Calculated properties

When (311) cleavage of Si (Fd-3m) (split where the atomic layer spacing is 0.41 Å) is calculated with DFT-r2SCAN (remark: on a k-mesh that may miss the band edges), the calculated bandgap at a rigid opening displacement of 1.4 Å is 0.00 eV, the calculated bandgap at a rigid opening displacement of 1.9 Å is 0.00 eV, the calculated bandgap at a rigid opening displacement of 2.6 Å is 0.00 eV and the calculated bandgap at a rigid opening displacement of 3.6 Å is 0.00 eV.
When an O atom (bonded to 1 In, 1 Ga and 1 Zn; 3.97 Å from the defect) at an O vacancy (charge +2; the missing O was bonded to 1 In, 1 Ga and 1 Zn; nearest metals In at 2.2 Å, Zn at 2.7 Å, Ga at 2.8 Å, Zn at 3.0 Å and Zn at 3.2 Å) in amorphous InGaZnO4 of low density (5.24 g/cm³) is calculated with DFT-r2SCAN (remark: not checked against measurements; a learned potential made the glass; without the cell's charged background, about 0.2 eV higher per unit of positive charge; with the core hole its sign may differ), the initial-state O 1s core-level binding energy shift relative to the O average in the defect-free film is -0.08 eV and the initial-state ΔBE(O 1s) vs. the same atom without the defect is 0.03 eV.
When BOC(CH3)(CHC(CH3)(O))* → acac* + B* on the Rh(211) surface (acac: acetylacetonate) is calculated with harmonic transition-state theory on RPBE//rev-vdW-DF2, the lg(k_fwd/s⁻¹) at 200 °C is 4.9, the lg(k_fwd/s⁻¹) at 300 °C is 6.4, the lg(k_fwd/s⁻¹) at 400 °C is 7.5 and the log10(k_rev/s⁻¹) at 300 °C, per site at unit coverages is 5.4.
We ran B3LYP-D4/C-PCM on the reaction in which Cl2 in water oxidizes the gallium–phosphorus bond of the GaP model cluster Ga(OH)2(H2O)-PH2 (stepwise oxidation mechanism, 3 additional explicit waters, etchant concentration 1 mol/L) (remark: this method missed its lab check; rough, as its top isn't a saddle; the metal has fewer neighbors than in many solids, so may react far more easily than its film; the metal may hold too few waters; ωB97M-V's barriers on metals are below measured ones) and found that its Gibbs free energy increase at 25 °C between the two points that define the ωB97M-V barrier is 6.3 kJ mol⁻¹.
When the gas-phase reaction Al(C2H5)2(EtCp) → Al(C2H5)2 + EtCp is calculated with PBE0-D3(BJ) (remark: not checked against measurements), the reaction enthalpy at 298 K is 322.0 kJ mol⁻¹ and the entropy change of the reaction at 298 K and 1 bar is 211 J/(mol K).
When the reaction Zn* + Cl* + H(Me2amd)(g) → Zn(Me2amd)* + HCl(g) (Me2amd = N,N'-dimethylacetamidinate) at a top Zn atom (originally bonded to 4 Cl) on ZnCl2(100) (δ polymorph) (surface area of 1.82 nm² per cell) is calculated with RPBE//r2SCAN+rVV10 (remark: not checked against measurements), the ligand uptake energy (negative = exothermic) is 1.02 eV.
We ran LAK on r2SCAN geometries on an In atom (neighbours O at 2.03, 2.04, 2.08, 2.24 and 2.30 Å; nearest metal Zn at 3.01 Å; 5.35 Å from the defect) at an O vacancy (charge +1; the missing O was bonded to 1 In, 1 Ga and 2 Zn; nearest metals Ga at 1.9 Å, Zn at 2.0 Å, Zn at 2.4 Å, In at 2.6 Å and In at 3.4 Å) in amorphous phase of In-Ga-Zn-O with 3:1:2 cation stoichiometry (remark: not checked against measurements; a learned potential made the glass; the isotropic part lacks core polarization; this form is never the stable one in HSE06) and found that its ¹¹⁵In Fermi contact hyperfine coupling is 54.9 MHz, its ¹¹⁵In HFCC (smallest-magnitude principal component) is 53.2 MHz, its ¹¹⁵In A-tensor principal value (middle by absolute value) is 53.3 MHz and its ¹¹⁵In hyperfine interaction along the principal axis of strongest coupling is 58.4 MHz.
We ran r2SCAN-D4//ωB97M-V on the gas-phase reaction RhCl(PF3)2 + H2 → RhH(PF3)2 + HCl (remark: not checked against measurements; the saddle lies below the separated products; oxidative addition wasn't searched) and found that its one-step activation enthalpy at 298 K relative to the separated reactants is 19.2 kJ mol⁻¹.
We ran DFT-r2SCAN on Pb incorporated on the Si sublattice (Pb_Si) in α-quartz SiO2 (charge 0, atom: Si with 4 O at 1.60 to 1.62 Å, 3.3 Å from the defect) and found that its Si Bader charge q (ground state) is 3.22 e and its defect-induced change in the Bader charge on silicon is -0.01 e.
When the elementary step cyclo[C(CH2CH2)CHCHCHCHCH]* + O* -> cyclo[C(CHCH2)CHCHCHCHCH]* + OH* on the Ru(10-15) surface is calculated with r2SCAN+rVV10//rev-vdW-DF2 (remark: not checked against measurements), the reaction energy for separately adsorbed reactants and products is -0.39 eV.
We ran PBE0-D3(BJ) on gaseous ZnCl2(NCMe) (NCMe: acetonitrile) and found that its coordination bond length Zn-Cl, central atom to ligand is 2.120 Å, its coordination bond length Zn-N, central atom to ligand is 2.105 Å, its intrinsic atomic orbital (IAO) charge of the central Zn atom is 1.39 e and its net atomic charge of the central zinc atom by Bader partitioning is 1.17 e.
We ran ωB97M-V//ωB97X-D3(BJ) on the gas-phase dissociation TaCl2(OMe)⁺ → TaCl2⁺ + OCH3 (remark: not checked against measurements) and found that its D(0 K) is 5.88 eV.